According to GW (G₀W₀@PBE), tetragonal PbTiO3 (P4mm) (-1.5% uniaxial strain along [001]) has a computed electronic band gap of 3.55 eV.
According to SevenNet-0 (machine-learned potential), orthorhombic Ba2RuNbO6 (Pmmm) has a bulk modulus B of 146 GPa.